r²SCAN+rVV10 gives Zr2AlO [P63/mmc] (on the lattice of Ti2AlO) a density of states N(E) averaged over approximately EF ± 0.2 eV of 0.457 states/eV per atom.
DFT-LDA gives MnP-type rhodium germanide a density of states N(E) averaged over approximately EF ± 0.2 eV of 0.482 states/eV per atom.